DFT results

Calculations on the etch step (*Si)GeBr3 + HBr(g) → *SiH + GeBr4(g) (HBr breaking the last Ge-Si back bond) on Si(111):H (1 H per top Si) (1.15 nm² cell) with HSE06-D3(BJ)//r2SCAN+rVV10 (remark: not checked against measurements) yield a reactant adsorption energy (negative if bound) of -0.31 eV, an overall reaction energy (isolated reactants to isolated products) of 0.39 eV, an E(adsorbed products) − E(separated reactants) of -0.17 eV and a desorption energy of the gas-phase product of 0.55 eV.

Calculations on P21/c Hf0.5Zr0.5O2 with N and F substituting for 3.12% and 3.12% of the anions respectively (stress-free, one quasi-random Hf16Zr16O60N2F2 cell) with r2SCAN+rVV10 yield an average Z*_Born(Hf) of 5.19 e, an average Z*_Born(Zr) of 5.18 e, an average Z*_Born(O) of -2.61 e, an average Z*_Born(N) of -3.18 e and an average Z*_Born(F) of -1.58 e.

With LAK on r2SCAN geometries, we obtain for an O atom (bonded to 4 In; 2.96 Å from the defect) at an O vacancy holding one H (charge +1; as H on metal; the missing O was bonded to 3 In; nearest metals In at 2.1 Å, In at 2.3 Å, In at 2.5 Å, Zn at 3.4 Å and In at 3.5 Å) in amorphous phase of In-Ga-Zn-O with 5:1:6 cation stoichiometry (remark: such values missed their lab check; a learned potential made the glass) a nuclear quadrupole coupling constant C_Q of ¹⁷O of 3.01 MHz.

Calculations on the band of the Hf-O stretch of OH bonded to Hf (mixed with the bend of OH bonded to Hf; the 2nd highest in wavenumber of 3 such; one mode per cell) at the reacting site before the step Hf-O-H* + GaMe3 → Hf-O-GaMe2* + CH4 (earlier: HfCl4 binds at O-H and loses Cl as HCl, then H2O replaces the grafted group's Cl with OH, releasing HCl (three times)) on α-cristobalite SiO2(101) slab bearing 4.9 single silanols (≡Si-OH) per square nanometer of surface (1.6 nm² cell) with rev-vdW-DF2 (remark: such values missed their lab check in r2SCAN+rVV10; less sure, as it couples to atoms that were held) yield a harmonic vibrational frequency of 609 1/cm.

Calculations on Sc on Se's site in free-standing monolayer 2H-WSe2 with rev-vdW-DF2 (remark: not checked against measurements) yield a neutral formation energy from hcp Sc and solid Se of 2.12 eV.

Calculations on amorphous LaAlO3 with one added Ti atom (charge 0, mean over cells' lowest sites) with DD-PBE0 on r2SCAN geometries (remark: not checked against measurements; a learned potential made the glass; charge or spin leaves the guest in some cells) yield a solution energy relative to a free titanium atom of -2.27 eV.

Calculations on the reaction Co(CO)3(NO)* → Co(CO)3* + NO* on Co/Si-terminated CoSi(100) precovered with 5.1 CH3 per nm² (1.17 nm² cell) with harmonic transition-state theory on optB88-vdW//rev-vdW-DF2 (remark: the same calculation in rev-vdW-DF2 missed its lab check on clean surfaces' barriers; the barrier may be too high, as the path starts above the reactants' lowest state; the saddle has no imaginary mode on a rigid slab; the surface itself rearranges; the layer rearranges into a higher form than its reference, and a lower one may exist; any barrier to entering the layer is left out; may be too fast, as any rise to the separated fragments isn't counted; further bonds break past the saddle) yield a decadic logarithm of the reactive sticking coefficient at 300 °C in the absence of blocking by the layer of 0.0.

Calculations on Ru on Sn's site in rutile SnO2 (P42/mnm) (charge +1, spin 3/2, about D2h symmetry, nucleus: O with 1 Ru at 1.95 Å and 2 Sn at 2.11 to 2.13 Å, 1.95 Å from the atom with the most spin, mean of 4 alike) with PBEsol on HSE06 geometries yield an isotropic ¹⁷O HFCC of -2.03 MHz, an anisotropic part b of the ¹⁷O hyperfine interaction (A∥ = a_iso + 2b) of -5.36 MHz, a ¹⁷O NQCC of 5.61 MHz and a Voronoi atomic spin population ρ of 0.157 electrons.

With r2SCAN on HSE06 geometries, we obtain for a Mn-on-Ga substitution neighboring a Zn-on-Ga substitution in hexagonal GaN (charge +1, spin 1, about Cs symmetry) a total spin-up minus spin-down population of the Ga atoms of 0.11 electrons, a total spin-up minus spin-down population of the Mn atoms of 1.96 electrons, a total spin-up minus spin-down population of the N atoms of -0.08 electrons and a total spin-up minus spin-down population of the Zn atoms of 0.01 electrons.

With DFT (r2SCAN), we obtain for a Ga atom (bonded to 4 O; 2.59 Å from the defect) at an O vacancy (charge +2; the missing O was bonded to 3 Ga; nearest metals Ga at 1.8 Å, Ga at 2.4 Å, Ga at 2.6 Å, Ga at 2.9 Å and Ga at 3.3 Å) in amorphous ternary oxide containing gallium and zinc in a mole ratio of 5 to 1 (remark: such values missed their lab check; a learned potential made the glass; includes a lasting rearrangement of the glass) a NQCC C_Q for Ga-71 of 33.8 MHz and an EFG asymmetry parameter η of 0.70.

Calculations on the abstraction reaction of Al(CH3CH(CH3)O)(CH3)2 with NH2 in the gas phase, yielding Al(CH3CH(CH2)O)(CH3)2 and NH3 with transition-state theory with Eckart tunneling on r2SCAN-D4//ωB97X-D3(BJ) (remark: overstated, as the saddle lies below the reactants) yield a log10 of the bimolecular rate constant in cm³/(molecule·s) at 100 °C (high-pressure limit) of -9.2, a log10 of the bimolecular rate constant in cm³/(molecule·s) at 200 °C (high-pressure limit) of -9.2, a log10 of the bimolecular rate constant in cm³/(molecule·s) at 300 °C (high-pressure limit) of -9.2 and a log10 of the bimolecular rate constant in cm³/(molecule·s) at 400 °C (high-pressure limit) of -9.3.

With r2SCAN+rVV10, we obtain for layered hexagonal Zn0.67Mg0.33O, held flat, with La substituted on 4.17% of cation sites and 2.08% of cation sites left vacant for charge compensation (stress-free, one quasi-random Zn29Mg16La2O48 cell) a mean atomic charge of Zn from Bader analysis of 1.30 e, a mean atomic charge of Mg from Bader analysis of 1.74 e, a mean atomic charge of La from Bader analysis of 2.05 e and a mean atomic charge of O from Bader analysis of -1.45 e.

Calculations on the reaction AlCpI2* → AlCpI* + I* on Al-terminated NiAl(100) with harmonic transition-state theory on rev-vdW-DF2 (remark: this method missed its lab check on barriers) yield a log10 of the probability of reaction per surface impingement from the gas at 300 °C of 0.0.

Calculations on Co diffusion along the Σ7 (21-30)[0001] symmetric tilt grain boundary in hcp Ru with DFT (r2SCAN) (remark: this method missed its lab check) yield a segregation energy from the energetically most favorable site in bulk ruthenium (negative if exothermic) of -0.58 eV.

With hybrid DFT (HSE06), we obtain for C_O with added H near the a-HfO2/a-InGaZnO4 interface (6.1 Å into the amorphous InGaZnO4 from interface 1) (remark: one site in one model; one charge is only metastable; the passivant doesn't stay bonded at the defect; includes a wider rearrangement of the stack; an unsure charge correction; its depth differs with its charge; this method missed its lab check) a thermodynamic charge-state transition energy (+7/+5) measured from the valence band top of amorphous InGaZnO4 of 3.67 eV and a thermodynamic charge-state transition energy (+5/+4) measured from the valence band top of amorphous InGaZnO4 of 4.46 eV.

Calculations on a ferroelectric Pca2_1 Hf0.5Zr0.5O2(001) film sandwiched between Ti-terminated TiN(111) electrodes under short-circuit conditions (8 cation planes thick, ordered alloy, rock-salt TiN strained to fit the film, single domain, polarization counted from cubic fluorite, with Sn in place of all the outermost cations at its top interface, polarized toward the top interface, planes counted from the interface that the polarization points away from) with r2SCAN+rVV10 (remark: not checked against measurements; an interface reacted) yield a layer-averaged cation Bader charge (cation layer 7) of 2.65 e and a layer-averaged cation Bader charge (cation layer 8) of 1.11 e.

With r2SCAN+rVV10, we obtain for Zr single atom + V_S(top) in free-standing GaS monolayer (remark: not checked against measurements; may not be converged; a trap on the path costs more to leave; from below, a trap on the path costs more to leave; leaving the opening costs more) an energy barrier for penetration through the sheet from above, measured from the landing site of 1.37 eV and an energy barrier for penetration through the sheet from below, measured from the landing site of 0.20 eV.

With RPBE//r2SCAN+rVV10, we obtain for the ligand transfer F* + Zn(CH3)2 → CH3* + ZnF(CH3), which hands CH3 to a top Ga atom (originally bonded to 3 F and 2 O) on fluorine-passivated β-Ga2O3(010) with 11.6 fluorine atoms per nm² (1.37 nm² cell) (remark: not checked against measurements; the product has a lower form; the surface is metastable, as it has a lower form) an overall reaction energy, separated reactants to separated products of 0.46 eV and a product desorption energy of 0.70 eV.

Calculations on Zr on La's site next to a vacancy of O in hexagonal La2O3 (P-3m1) (charge 0, spin 1/2, on the O site with 4 La at a mean 2.39 Å, about Cs symmetry, nucleus: Zr with 4 O at 2.06 to 2.24 Å, part of the defect and with the most spin) with PBEsol on HSE06 geometries (remark: not checked against measurements; this charge is never the stable one) yield an e²qQ/h (⁹¹Zr) of -72.2 MHz.

With DFT-PBEsol, we obtain for the band of the Al-O stretch of OH bonded to two Al (one mode per cell) at the reacting site after the step O-H* + O-SiMe2(NMe2)* → (O)2SiMe2* + HNMe2 (earlier: SiMe2(NMe2)2 binds at O-H and loses NMe2 as HNMe2) on hydroxylated α-Al2O3(0001) with a bridging OH density of 15.3 nm⁻² (1.4 nm² cell) (remark: not checked against measurements; the product may have lower forms; less sure, as it couples to atoms that were held; rough, from few k-points) an in-plane infrared intensity Ix + Iy per cell of 96 km/mol.

Calculations on the reaction Al(C2H5)2(Cp)* → Al(C2H5)(Cp)* + C2H5* on Al/Cu-terminated θ-CuAl2(101) with optB88-vdW//rev-vdW-DF2 (remark: the same calculation in rev-vdW-DF2 missed its lab check) yield an activation barrier relative to the adsorbed reactant of 0.45 eV and an energy of the activated complex relative to the reactant in the gas phase of -0.99 eV.

Calculations on an N dangling bond (backed by two Si) with added H near the interface of Si3N4 on Si(001) (0.1 Å into the amorphous Si3N4 from interface 2) with HISS (remark: one site in one model; a lower structure may be missing; not checked against measurements) yield a H binding energy at fixed charge state q = 0 (free-atom reference, positive = bound) of 5.01 eV, a hydrogen binding energy referenced to the free atom for a Fermi level at the silicon valence band edge (positive when bound) of 5.01 eV, a H detachment energy to a free atom (electron chemical potential at Si midgap, positive if bound) of 4.42 eV and a dissociation energy to release a free H atom with the Fermi level at the CBM of Si (positive if bound) of 3.72 eV.

With DFT (r2SCAN), we obtain for Sb on Al's site in rhombohedral LaAlO3 (R-3c) (charge 0, atom: O with 1 Al at 1.88 Å, 1 Sb at 2.08 Å and 4 La at 2.50 to 3.02 Å, 2.1 Å from the defect) a QTAIM atomic charge of O in the ground state of -1.46 e and a shift in the QTAIM atomic charge of O from its value in the defect-free crystal of 0.09 e.

Calculations on a carbon vacancy close to the interface between an Al2O3 overlayer and 4H-SiC(0001) (1.4 Å into the 4H-SiC from interface 1, the Si face, (0001), of 4H-SiC against Al2O3, at a site bonded to 4 Si) with hybrid DFT (HSE06) (remark: one site in one model; this method missed its lab check) yield an effective Hubbard correlation energy U of the defect at charge -1 of -0.40 eV.

With r2SCAN+rVV10, we obtain for the (10-10) face of β-Si3N4 (4.5 NH2 + 4.5 NH per nm²) after adsorption of 3.0 HF per nm² (1.32 nm² cell) (remark: from a provisional projection) a H-N ICOHP (avg.), added H attached to 1 N of -9.04 eV and a mean hydrogen–nitrogen bond order (ICOBI) for added hydrogen bound to 1 N of 0.88.

Calculations on Sb diffusion along the coincidence interface of Rh(111) with Ti-terminated TiN(111) (matched at 16:13 surface cells, rotated by 13.9°, TiN strained by -0.4% and -0.4%) with DFT-PBEsol (remark: the same calculation in r2SCAN missed its lab check; an idealized interface) yield an energy difference between substitutional Sb and the most stable state of Sb there of 0.00 eV and a relative stability of the Sb_Rh–V_Rh pair (energy above the most stable Sb state there) of 1.18 eV.

With hybrid DFT (HSE06), we obtain for a Mg-on-Hf substitution neighboring a Si-on-Hf substitution in ferroelectric orthorhombic HfO2 (charge -1, spin 1/2, about C1 symmetry, nucleus: Hf with 7 O at 2.09 to 2.22 Å, 3.58 Å from the atom with the most spin) (remark: this charge is never the stable one; the electron may be partly the host's own) a Voronoi atomic spin population ρ of 0.000 electrons.

With ωB97M-V/SMD//B3LYP-D4, we obtain for the reaction in which H2O2 oxidizes the Si-Si bond of the silicon model cluster Si(SiH3)F2-SiH3 in water (1 further explicit water, etchant at 1 mol/L, multistep oxidation) (remark: this method missed its lab check; a structure keeps a stray imaginary mode) an electronic energy of the third transition state relative to the separated reactants (Si-O forms, Si-Si breaks, O-O breaks and H transfer) of 22.8 kJ/mol.

With PBE0-D4//rev-vdW-DF2, we obtain for solid Li2(diglyme)(hfac)2(H2O) (molecular crystal, space group P-1, 2 formula units per primitive cell, an ordered model of a disordered crystal) (remark: the same calculation in rev-vdW-DF2 missed its lab check on differences between like compounds) a subl. enthalpy (298 K) of 143.4 kJ/mol.

With RPBE//r2SCAN+rVV10, we obtain for the etch step *AlBr + HBr(g) → *AlBr-Br + H (on 1 N), where Br is shared with Al (HBr splitting its H-Br bond; once the site has reacted with 1 HBr) on uncovered AlN (10-10) crystal face (0.93 nm² cell) (remark: not checked against measurements; other bonds change too; the product isn't quite the equation's) a product energy relative to the separated reactants of -2.42 eV.

Calculations on outward diffusion of fluorine at the Ru/Si-terminated CsCl-type RuSi(110) surface (1.4 F atoms/nm², from its most stable site up to 2.15 Å deep to that on the surface) with rev-vdW-DF2 (remark: not checked against measurements; the shallow and deep sites lie at nearly one depth; a host atom moved far off its site; metastable, as a structure with a displaced host atom lies lower; rough, as the saddle is mainly a motion of other atoms; the saddle leads to a state with a displaced host atom) yield a zero-point energy correction to the barrier of -0.02 eV and a rate prefactor ν at 300 °C of 5.6e+12 s⁻¹.

With RPBE//rev-vdW-DF2, we obtain for the reaction MoHCp(CO)3* → MoCp(CO)3* + H* on Mo(110) precovered with 9.1 CO per nm² (1.75 nm² cell) (remark: any barrier to entering the layer is left out) an energy of the activated complex relative to the reactant in the gas phase of -0.53 eV.